Computed values

compound	system	theory	remark	quadrupole coupling C_Q of ¹⁷O [MHz]
reduced-density amorphous InGaZnO4 (ρ = 5.24 g cm⁻³)	O atom (bonded to 3 In; 3.42 Å from the defect) at an O vacancy (charge 0; the missing O was bonded to 2 In and 1 Ga; nearest metals In at 1.7 Å, In at 1.8 Å, Ga at 2.2 Å, Ga at 2.9 Å and In at 3.4 Å)	LAK on r²SCAN geometries	such values missed their lab check; a learned potential made the glass	5.20